Within HSE03, Pt₂Cu₃ (space group C2/m, #12) is found to have a density of states within about 0.4 eV of the Fermi level of 0.375 states/eV per atom. Within r2SCAN, a (100) slab of BaCu₈P₄ (space group P1̄, #2) (slab thickness = 10.1 Å) is found to have a computed band gap of 0.00 eV. Within HSE06, a (001) slab of TaRh (space group Pmma, #51) (slab thickness = 9.6 Å) (remark: doubtful: it includes the strain energy of another functional's geometry) is found to have a surface energy of 2.53 J/m2. Within rVV10, a Ge dopant on an In site in PtInF₆ (space group C2/m, #12) (1 out of 4) is found to have a substitution energy of 0.61 eV. Within PBEsol, the (100) surface of YPtZnAl2 (space group I4mm) (10.2 Å film) is found to have a work function of 4.24 eV. The (100) surface of Cs2TlSb (space group Imm2) (13.8 Å film) was studied in HISS+SOC, where its electron affinity equals 1.53 eV. Within optB88-vdW+U, a Co dopant on a Fe site in FeAsO₄ (iron(III) arsenate) (space group P1̄, #2) (1 out of 10) is found to have a net spin moment of the cell of 1 μB and a largest spin moment on one atom of 4.238 μB. A (112̄0) slab of Zr₂S₃ (space group R3̄, #148) (slab thickness = 9.2 Å) was studied in HISS (remark: doubtful: it includes the strain energy of another functional's geometry), where its surface energy equals 0.81 J/m2. A (110) slab of BaSrIn (space group F4̄3m, #216) (slab thickness = 5.8 Å) was studied in r²SCAN+SOC, where its work function equals 2.52 eV. Y₂PdGa₇ (space group P4mm, #99) was studied in r²SCAN+D3(BJ)-ATM, where its density of states within about 0.4 eV of the Fermi level equals 0.270 states/eV per atom. Within PBEsol+D3(BJ), the (10-11) surface of hcp Ag (space group P63/mmc) (10.9 Å film) is found to have a density of states within about 0.2 eV of the Fermi level of 0.300 states/eV per atom. Within WC, a (101̄0) slab of Y₂SnC (space group P6₃/mmc, #194) (slab thickness = 12.4 Å) (remark: doubtful) is found to have a density of states within about 0.2 eV of the Fermi level of 0.496 states/eV per atom. Within SCAN+rVV10, a neutral Sb vacancy (site 2 of 3) in Sb3Te2S (space group P-3m1) (48-atom cell, from the pure elements) (remark: doubtful: it includes the strain energy of another functional's geometry) is found to have a formation energy of 1.22 eV. In₄GaAsSb₄ (space group Imm2, #44) was studied in HISS, where its electron effective mass equals 0.03 m_e. Within MS0, the (110) surface of BeZnS2 (space group I-42d) (5.4 Å film) is found to have a computed band gap of 3.22 eV. The (100) surface of Ni2AuCu (space group I-4m2) (5.5 Å film) was studied in LDA, where its work function equals 4.97 eV. Within r2SCAN, BiSb2Te4 (space group R-3m) (remark: doubtful) is found to have a density of states within about 0.4 eV of the Fermi level of 0.451 states/eV per atom. A (100) slab of CaLa₂Pt₂ (space group P4/mbm, #127) (slab thickness = 11.9 Å) was studied in MS-B86bl, where its density of states within about 0.2 eV of the Fermi level equals 0.876 states/eV per atom. The (11-20) surface of U2SbN2 (space group P-3m1) (7.6 Å film) was studied in PBEsol, where its mean distance to the nearest neighbour equals 2.335 Å, its distance between the film's outermost nuclei equals 6.088 Å and its shortest distance between two atoms equals 2.125 Å. Within LDA, a (100) slab of WRh (space group Pmma, #51) (slab thickness = 6.6 Å) is found to have a density of states within about 0.2 eV of the Fermi level of 0.983 states/eV per atom. A (110) slab of CrPd₄ (space group I4/m, #87) (slab thickness = 12.9 Å) was studied in r2SCAN (remark: not the ground state), where its density of states within about 0.2 eV of the Fermi level equals 1.058 states/eV per atom, its spin polarisation near the Fermi level equals 68.84 % and its largest spin moment on one atom equals 3.451 μB. Ti₂TaGe₂ (space group P4/mbm, #127) was studied in HSE06 (remark: doubtful: it includes the strain energy of another functional's geometry), where its formation energy equals -0.69 eV/atom. A neutral vacancy on the U sublattice in CsUZrTe₅ (space group Pmma, #51) (32-atom host supercell) was studied in HSE06 (remark: doubtful: the k-mesh, or the interpolation on it, may be too coarse), where its net spin moment of the cell equals 3.566 μB and its largest spin moment on one atom equals 2.042 μB. Within rVV10, an I dopant on a Te site (site 1 of 2) in Pt₄SSe₅Te₂ (space group P3m1, #156) (1 out of 6) is found to have a density of states within about 0.4 eV of the Fermi level of 0.357 states/eV per atom. The (010) surface of Ra2AuO3 (space group Immm) (8.9 Å film) was studied in HSE06, where its computed smallest direct gap equals 2.788 eV. A (110) surface slab of RaTe (radium telluride) (approximately 13 Å thick, with Ba on the outermost Ra sites) was studied in HSE06, where its electron affinity equals 2.35 eV. Within r²SCAN+D3(BJ)+SOC, an As dopant on a S site (site 1 of 2) in Cu₂CdGeS₃Te (space group Cm, #8) (1 out of 12) is found to have a computed widest gap near the Fermi level of 0.289 eV and a computed gap between filled and empty levels of 0.000 eV. The (010) surface of Cd3SeTe2 (space group Cc) (6.7 Å film) was studied in HSE06, where its mean distance to the nearest neighbour equals 2.670 Å, its distance between the film's outermost nuclei equals 5.074 Å and its shortest distance between two atoms equals 2.597 Å. The (11-20) surface of SrMnF6 (space group R-3m) (3.6 Å film) was studied in r2SCAN, where its surface energy equals 0.30 J/m2. Within r2SCAN, a neutral P interstitial in Al2NP (space group P-4m2) (32-atom cell) is found to have a largest shift of a host atom of 0.980 Å. A (100) film of AgAl (about 9 Å thick ({110} on the underlying cubic axes), with Ga for the outermost Al) was studied in HSE06, where its computed band gap equals 0.00 eV. A neutral vacancy on the F sublattice (12-fold site) in Na₂UF₆ (space group P3̄, #147) (36-atom host supercell) was studied in PBEsol, where its mean outward shift of the defect site's first shell of neighbours equals -0.145 Å and its largest shift of a host atom equals 0.756 Å.